First-principles data

Within DFT (PBEsol), Sc2Cr2CSi2 [C2/m] (pressure: 8 GPa) is found to have a volume per atom of 13.3 A^3/atom.
HfZr3Se12 [Cm] (under uniaxial strain of +1.5% in the [010] direction) was studied in r²SCAN+D3(BJ), where its volume per atom equals 24.1 A^3/atom.
GeBi2Sb2Te7 [P3m1] was studied in r²SCAN+rVV10, where its computed energy band gap equals 0.56 eV.
Mo2W2S7Te [P3m1] (+0.8% uniaxial strain along [11-20]) was studied in r²SCAN+D3(BJ), where its volume per atom equals 18.8 A^3/atom.